Simulation summary

At the rigid-ion Morse (force field) level, a (100)-oriented surface of O6Sr2TiZr [I4/m] (film thickness 8.4 Å) shows a γ_surf of 1.72 J m-2.
At the r²SCAN level, the Cl_O defect (next to 1 Al and 3 Ga) in Al2GaO6Sc [P-3m1] (doped with 4.17% chlorine) shows a unit-cell edge length a of 3.168 Å, a lattice constant c of 11.97 Å, a mean distance between the dopant and its 4 nearest neighbours of 2.319 Å and a lattice volume change on a per-atom basis of 4.515 %.
At the HSE level, a (110)-oriented surface of FeMn2Ni2Pd [P4mm] (film thickness 5.8 Å) (remark: doubtful: the cells may be in different spin or electronic states, so their differences needn't come from the stated change) shows an electron work function of 4.27 eV.
At the PET-MAD-S 1.6 (machine-learned potential) level, the neutral Ag_Au defect (site 3 of 3) in AgAu4Ge3La2 [P-4m2] (30-atom simulation cell, with respect to the elemental phases) shows an energy of formation of 0.65 eV.
According to CHGNet 0.3.0 (machine-learned potential), Ca4CoNiO6 [C2/m] has a transverse sound velocity v_t of the polycrystalline aggregate of 3.123 km s⁻¹ and a θ_D^el of 444.8 K.
At the SevenNet-0 (machine-learned potential) level, the neutral V_Fe defect (14-fold site) in Fe8Zn [I4/mmm] (supercell of 27 atoms, under zinc-rich conditions) shows an energy of formation of 0.97 eV.
According to GGA-PBEsol, a (110)-oriented surface of NbTi [P4/nmm] (film thickness 9.2 Å) has a γ_surf of 2.10 J m-2.
At the HSE level, a (010)-oriented surface of NbTa4Ti2 [P-1] (film thickness 12.2 Å) shows an electron work function of 4.00 eV.
At the LDA level, GaMn4Ta [F-43m] shows a density of states N(E) averaged over approximately E_F ± 0.4 eV of 1.301 states/eV per atom, a spin polarisation in the vicinity of the Fermi level of 17.34 % and a largest local spin magnetic moment μ_spin of 0.490 μ_B.
According to r²SCAN, the neutral Ge_Ga defect in Fe5GaGe2 [I4/mmm] (32-atom simulation cell, with respect to the elemental phases) (remark: doubtful: it includes the strain energy of another functional's geometry) has an energy of formation of 0.41 eV.
At the AM05 level, the Sc_Zr defect in Si3TiWZr3 [P-6c2] (site fraction 1/12) (remark: doubtful: it includes the strain energy of another functional's geometry) shows a substitution energy of 0.05 eV.
According to r²SCAN+rVV10, NiSc6Zn5 [Cmmm] has a formation energy from the elements of -0.43 eV/atom.
According to HSE, a (110) film of MnCoPtGa (about 8 Å thick, with Ir for the outermost Co) has a density of states N(E) averaged over approximately E_F ± 0.2 eV of 0.297 states/eV per atom, a spin polarisation in the vicinity of the Fermi level of -5.33 % and a largest local spin magnetic moment μ_spin of 4.310 μ_B.
At the GGA-PBEsol level, LaCu2SnSb [P4/nmm] (remark: without LO-TO splitting) shows a highest-frequency Γ mode without LO–TO splitting of 225 cm⁻¹.
According to r²SCAN, the neutral V_Hf defect in GaHfTiZn [I-4m2] (calculated in a cell of 32 atoms) has a density of states N(E) averaged over approximately E_F ± 0.4 eV of 0.720 states/eV per atom.
According to HISS, a nanosheet of Cl2F2La2Se [R-3m] (layer count 2) has a computed electronic band gap of 4.13 eV.
At the HSE level, CNTiW [P3] shows a density of states N(E) averaged over approximately E_F ± 0.4 eV of 0.267 states/eV per atom.
At the N12 level, a (010)-oriented surface of ClHfSe2Tl [P21/m] (film thickness 11.3 Å) shows an E_vac − E_CBM of 3.61 eV.
At the r²SCAN+SOC level, a neutral La-on-In antisite in CaLaRh4In2 [P-6m2] (32-atom cell) shows a density of states N(E) averaged over approximately E_F ± 0.4 eV of 0.634 states/eV per atom.
According to r²SCAN+rVV10, Ga2Hf2W [P4/mbm] has a density of states N(E) averaged over approximately E_F ± 0.4 eV of 0.516 states/eV per atom.
At the LDA level, the Bi_Te defect (next to 4 Cd) in Cd3Hg2Se2Te3 [Cm] (site fraction 1/9) (remark: doubtful: it includes the strain energy of another functional's geometry) shows a substitution energy of 1.70 eV.
According to r²SCAN+rVV10, the As_S defect in Rb3S2Se2Ta [Fmm2] (doped with 12.5% arsenic) has a net spin magnetic moment per cell of 1 μ_B and a largest local spin magnetic moment μ_spin of 0.376 μ_B.
At the PBEsol+DMFT level, MoAg3S4 [Fmm2] shows a largest paramagnetic-state d-shell local moment at long times of 0.501 μ_B, a max. instantaneous d moment of 1.814 μ_B and a QP mass enhancement of 1.325.
At the HSE level, AgAlSTe [Cc] shows an average volume per atom of 25.7 Å3/atom.
At the HSE level, a (001) film of MgAs2 (about 8 Å thick, with P for the outermost As) shows a VBM depth below vacuum of 4.92 eV.
At the HSE level, the (11-20) surface of GdB2 [P6/mmm] (4.9 Å film) (remark: doubtful: it includes the strain energy of another functional's geometry) shows a γ_surf of 2.07 J m-2.
At the LDA level, TiFePt2 [I4/mmm] (remark: doubtful: it includes the strain energy of another functional's geometry) shows a formation energy from the elements of -0.67 eV/atom.
At the HSE level, a (100)-oriented film of InSc2Zr (thickness ≈ 13 Å, indexed as {110} in the underlying tetragonal cell) shows a density of states N(E) averaged over approximately E_F ± 0.2 eV of 1.138 states/eV per atom.
According to PBEsol+D3, Rb2InBiCl6 [R3] (remark: doubtful: it includes the strain energy of another functional's geometry) has a formation energy from the elements of -1.49 eV/atom.
According to GGA-PBEsol, a neutral C interstitial in W2MoCrN4 [P-6m2] (32-atom cell) has a density of states N(E) averaged over approximately E_F ± 0.4 eV of 0.493 states/eV per atom.
At the GGA-PBEsol level, a (010)-oriented surface of Al2InN3 [Cc] (film thickness 4.9 Å) shows a VBM depth below vacuum of 4.85 eV.
According to HSE, the Mn_Cr defect in CrRh7 [Fm-3m] (site fraction 1/4) (remark: doubtful) has a net spin magnetic moment per cell of 11.98 μ_B.